First-principles data

| compound | symmetry | method | average volume per atom [Å^3/atom] |
|---|---|---|---|
| tetragonal PdPtAl4 | P4/mmm | r2SCAN | 17 |